DFT results

crystal; space group; theory; formation enthalpy [eV atom⁻¹]
W3TeS5; C2/m; r²SCAN; -0.75
Lu5Pd2Au; P4/ncc; r²SCAN; -0.72
Ba12SrO6(O2)7; R-3; r²SCAN; -2.29
L12 NbRu3; -; r²SCAN; -0.15
AgHgTeI; P212121; r2SCAN+rVV10; -0.21
Y12Co5Al; Immm; r²SCAN; -0.13
Li2PbGeS4; I-42m; r²SCAN; -0.95
La2Th2UO10; R-3m; r²SCAN; -3.88
La2Sc2Si2B; I4/mmm; r²SCAN; -0.62
Ni6CdZnB4; C2/m; r²SCAN; -0.24
CaSi4O9; P21; r²SCAN; -3.06
KNdCl4; P4/nbm; r2SCAN+rVV10; -2.52
CsAg7Bi8F32; P4/mmm; r2SCAN0; -2.21
double perovskite Sr2CoNbO6; Fm-3m; r2SCAN+U; -2.80
Hf3BeSi2Te; Cmcm; r2SCAN+rVV10; -0.83
Lu4Zr3O10SCl2; Pm; r2SCAN+rVV10; -3.60
K3NaCu4Se4; P4mm; optB86b-vdW; -0.62
NaC2H; Pbcm; r2SCAN+rVV10; -0.09
Ni4GeSi7; P-43m; r²SCAN; -0.31
Sr4PbTaN3; P21; r²SCAN; -1.06
CsAlW2O8; P-3m1; r²SCAN; -2.56
La3Sb5O12; I-43m; HSE06; -2.23
In2V2O7; Fd-3m; HSE06; -2.07
RbHf9N10; P63/mmc; r²SCAN; -1.79
BaCu2ThS4; C2/m; r²SCAN; -1.61
RbSeS; C2/c; r2SCAN+rVV10; -0.77
TiMoTe4; Pmn21; r2SCAN+D4; -0.48
Cu2VI5; Cm; r²SCAN; -0.45
Na2CdGeO4; I-42m; r²SCAN; -1.74
Nb6O; Fddd; r²SCAN; -0.62
ZrTiWN4; P2/m; r²SCAN; -1.22
monoclinic GeAs; -; rev-vdW-DF2; -0.04